Computed values

| formula | symmetry | system | theory | remark | result |
|---|---|---|---|---|---|
| MnZnSe2 | R3m | - | PBEsol | not the ground state | maximum local spin moment 4.178 μ_B |
| rhombohedral BaTiO3 | R3m, rhombohedral | neutral Ba vacancy (V_Ba), 35-atom cell | PBEsol | - | net μ_spin per cell 1.967 μ_B; maximum local spin moment 0.152 μ_B |